First-principles data

DFT (PBEsol) run on NbN (Fm-3m), on the lattice of ZrN finished: mean distance to the nearest neighbour = 2.277 Å, mean distance from the Nb site to its 6 nearest neighbours = 2.277 Å
DFT (PBEsol) run on Zn2InAl3O8 (zinc indium aluminum oxide) (R-3m), [1-100]–[0001] shear strain: +2.4% finished: mean distance to the nearest neighbour = 1.944 Å, shortest distance from O to its first shell of neighbours = 1.914 Å, longest distance from O to its first shell of neighbours = 2.137 Å
r2SCAN meta-GGA run on TiNiGe2 (titanium nickel germanide) (Pmn2_1), -2.25% biaxial strain parallel to (001), zero out-of-plane strain finished: mean distance to the nearest neighbour = 2.421 Å, shortest distance from Ni to its first shell of neighbours = 2.372 Å, longest distance from Ni to its first shell of neighbours = 2.617 Å
r2SCAN meta-GGA run on As6 S1 Se4 Te4, two-dimensional structure, using the Sb6SSe4Te4 cell parameters finished: mean distance to the nearest neighbour = 2.507 Å, height between the outermost atoms = 6.702 Å, mean distance from the As site to its 6 nearest neighbours = 2.926 Å
r2SCAN meta-GGA run on AgIn (Pm), +1.6% biaxial strain in the (001) plane, other dimensions held finished: mean distance to the nearest neighbour = 2.909 Å, shortest distance from In to its first shell of neighbours = 2.890 Å, longest distance from In to its first shell of neighbours = 4.134 Å
rev-vdW-DF2 run on 2H-WTe2 (P63/mmc) finished: mean distance to the nearest neighbour = 2.743 Å, lattice constant a = 3.550 Å, lattice constant c = 14.12 Å, mean distance from the Te site to its 3 nearest neighbours = 2.743 Å
r2SCAN meta-GGA run on In5GaS6, sheet, on the lattice of In5GaSe6 finished: mean distance to the nearest neighbour = 2.515 Å, height between the outermost atoms = 5.026 Å, mean distance from the S site to its 3 nearest neighbours = 2.539 Å
DFT (PBEsol) run on Ge1 N4 Si1 Zn2 (Pc), +2.25% biaxial strain parallel to (001), zero out-of-plane strain finished: mean distance to the nearest neighbour = 1.853 Å, shortest distance from Ge to its first shell of neighbours = 1.868 Å, longest distance from Ge to its first shell of neighbours = 1.896 Å